Calculated properties

crystal  symmetry  case  theory  remark  maximum zone-center phonon frequency (no LO-TO splitting) [cm^-1]
Lu4P3Sb  Cmmm  -  r²SCAN  without LO-TO splitting  309
AlGaZr4  I422  -  GGA-PBEsol  without LO-TO splitting  322
Sr2CuAgP2  P-6m2  -  PET-OMat-S (machine-learned potential)  without LO-TO splitting  266
Mg2S3SeZn2  Pm  -  r²SCAN  without LO-TO splitting  355
CuGa4InSe8  P-42m  -  GGA-PBEsol  without LO-TO splitting  277
IrPdTi6  I4/mmm  -  PET-OMat-S (machine-learned potential)  without LO-TO splitting  275
Pd3Sn  Pmmn  -  GGA-PBEsol  without LO-TO splitting  211
Al2In4P3Sb3  P3m1  +0.8% strain applied along the [11-20] axis  r²SCAN  without LO-TO splitting  425